Simulation summary

[r²SCAN] (331) Ti2Pt surface [Fd-3m]: surface energy γ = 2.19 J/m2
[r2SCAN+rVV10] Sb4Te3Se3 [Cm], (010) surface (remark: perhaps lowered by a distortion): surface energy γ = 0.41 J/m2